First-principles data

Task: estimate the SevenNet-l3i5 (machine-learned potential) result for the orthorhombic HfTiSi2 (010) surface (#26) (10.3 Å slab).
Answer: surface energy per unit area 2.1 J m⁻²

Q: What does MACE-MPA-0 (machine-learned potential) give for the orthorhombic NiIrSi2 (100) surface (#31) (3.4 Å slab) (remark: doubtful)?
A: The surface energy per unit area is 1.4 J m⁻².

As measured, Au (Fm-3m) has a mean surface energy of 1.35 J/m² (solid-vapor).
Task: estimate the PBE+D3(BJ) result for the body-centered cubic Au (111) surface (16.2 Å slab) (remark: doubtful: it includes the strain energy of another functional's geometry).
Answer: surface energy per unit area 1.5 J m⁻²

Task: estimate the PET-MAD-S 1.6 (machine-learned potential) result for the trigonal Pb2SSe (11-20) surface (#156) (6.3 Å slab).
Answer: surface energy per unit area 0.5 J m⁻²

Q: What does DFT-r2SCAN give for the wolframite-type ScNbO4 (001) surface (#13) (10.1 Å slab)?
A: The surface energy per unit area is 1.4 J m⁻².

Task: estimate the r2SCAN+rVV10 result for the hexagonal TaN (10-10) surface (#194) (7.5 Å slab) (remark: doubtful: it includes the strain energy of another functional's geometry).
Answer: surface energy per unit area 2.7 J m⁻²

Task: estimate the DFT-PBE result for the rhombohedral AgLiCl2 (10-10) surface (#166) (6.4 Å slab) (remark: doubtful: it includes the strain energy of another functional's geometry).
Answer: surface energy per unit area 0.3 J m⁻²

Q: What does DFT-PBEsol give for the tetragonal CaNiGeH (100) surface (#129) (5.9 Å slab)?
A: The surface energy per unit area is 1.1 J m⁻².

Task: estimate the DFT-r2SCAN result for the hexagonal PdNiSi (10-10) surface (#189) (5.3 Å slab) (remark: doubtful: it includes the strain energy of another functional's geometry).
Answer: surface energy per unit area 1.9 J m⁻²

In the lab, Mo (Im-3m) shows a mean surface energy of 2.6 J/m².
Task: estimate the PET-OMat-S (machine-learned potential) result for the Mo (110) surface (11.1 Å slab).
Answer: surface energy per unit area 2.8 J m⁻²

Task: estimate the DFT-PBE result for the α-LiAlO2 (11-20) surface (#166) (4.2 Å slab).
Answer: surface energy per unit area 2.2 J m⁻²

Task: estimate the PET-OMat-S (machine-learned potential) result for the (11-20) surface of WMo2CrN4 (P-3m1) (7.0 Å film).
Answer: surface energy per unit area 2.0 J m⁻²

Task: estimate the DFT (LDA) result for the rhombohedral ScGaN2 (10-10) surface (#166) (4.5 Å slab) (remark: doubtful: it includes the strain energy of another functional's geometry).
Answer: surface energy per unit area 2.5 J m⁻²

Q: What does optB88-vdW give for the rhombohedral CdZnSeTe (11-20) surface (#160) (4.3 Å slab)?
A: The surface energy per unit area is 0.3 J m⁻².

Q: What does DFT-PBEsol give for the cubic VNiSi (110) surface (#216) (3.8 Å slab)?
A: The surface energy per unit area is 2.2 J m⁻².

Q: What does DFT-PBEsol give for the (010) surface of Zr4CrN5 (Immm) (6.8 Å film)?
A: The surface energy per unit area is 1.5 J m⁻².